crystal & system & functional & remark & ⁶⁹Ga isotropic hyperfine coupling [MHz] & Ga-69 dipolar hyperfine constant A_dip (A∥ = A_iso + 2A_dip) [MHz] \\
\hline
GaN & defect pair of Mn on the Ga site and F on the N site (MnGa–FN), charge +1, spin 5/2, about Cs symmetry, nucleus: Ga with 4 N at 1.90 to 1.96 Å, 3.24 Å from the atom with the most spin & DD-PBE0 on HSE06 geometries & the isotropic part lacks core polarization & 10.0 & 0.78 \\
GaAs & defect pair of an As vacancy and C on the As site (VAs–CAs), charge +1, spin 1/2, about Cs symmetry, nucleus: Ga with 4 As at 2.45 to 2.47 Å, 3.99 Å from the atom with the most spin & HSE & this charge is never the stable one; the isotropic part lacks core polarization & 47.1 & 4.02 \\
theta-Al2O3 & defect pair of Ga on the Al site and F on the O site (GaAl–FO), charge 0, spin 1/2, on the Al site with 4 O at a mean 1.77 Å and the O site with 3 Al at a mean 1.83 Å, about Cs symmetry, nucleus: Ga with 3 O at 1.87 to 1.89 Å, part of the defect and with the most spin & DD-PBE0 on HSE06 geometries & this charge is never the stable one; the isotropic part lacks core polarization & 5446 & 71.2 \\
β-Ga2O3 & Ca on the Ga site (CaGa), charge 0, spin 1/2, on the Ga site with 6 O at a mean 2.00 Å, about C1 symmetry, nucleus: Ga with 4 O at 1.81 to 1.91 Å, 1.91 Å from the atom with the most spin & HSE & the isotropic part lacks core polarization & -73.8 & 1.92 \\